| Formula | Space group | System | Functional | Remark | Result | measured |
|---|---|---|---|---|---|---|
| SSb2Te2 | R-3m | - | r2SCAN+rVV10 | - | E_exf 19.2 meV/Å²; single-layer E_vac − E_VBM (E_vac − E_F for a metal) 5.137 eV; areal magnetization of an isolated monolayer 0 μB per nm²; theoretical ΔE (lowest direct gap − fundamental gap, free-standing 1L) 0.20 eV; theoretical bulk-to-monolayer band-gap widening 0.65 eV | - |
| AgBO4Zn2 | P2_1/c | - | r²SCAN | - | crystallographic density D_x 4.72 g/cc; formation energy ΔE_cp relative to the most competing phases 78 meV per atom; cohesive energy 4.52 eV per atom | - |
| HfZrRe2 | Fm-3m | - | r²SCAN | - | formation energy -0.3 eV per atom | - |
| O7SeTe2 | Pmn2_1 | germanium replacing selenium | the study of a defect (r2SCAN+rVV10, against HSE06's band edges, with one trapped carrier's self-interaction removed) | - | defect formation energy for a midgap Fermi level, minimized over the allowed atomic chemical potentials 0.57 eV | - |
| BaMg2Sb2 | P-3m1 | - | r2SCAN+rVV10 | - | formation energy -1.0 eV per atom | - |
| CsLaZnTe3 | Cmcm | - | DD-r2SCANH with spin-orbit coupling | - | smallest vertical gap relative to the band gap E_g, both from DD-r2SCANH 0.03 eV | - |
| normal spinel Ga2MgO4 | - | - | r²SCAN | - | crystallographic density D_x 5.20 g/cc; formation energy ΔE_cp relative to the most competing phases 21 meV per atom; cohesive energy 5.03 eV per atom | density 5.33 g/cm³ (inverse spinel) |
| BaGa2Mg2N4 | Cm | - | r²SCAN | - | formation energy -0.8 eV per atom | - |
| Al2MnSi | P6_3/mmc | (11-20) facet | r²SCAN | - | E_surf 1.4 J m-2 | - |
| Cd7Te8Zn | F-43m | lithium in an interstitial position | a hydrogen-like model (on r2SCAN+rVV10's band mass) | a hydrogen-like estimate | donor ionisation energy (E_C − E_D) 0.01 eV; deepest defect level measured from the nearest band edge 0.01 eV | - |
| YMn8Fe4 | Cm | (001) surface | r²SCAN | - | E_surf 1.8 J m-2 | - |
| Ca2RuO4 | Pbca | - | r2SCAN+rVV10 | - | crystallographic density D_x 4.68 g/cc; formation energy ΔE_cp relative to the most competing phases 27 meV per atom; cohesive energy 5.65 eV per atom | - |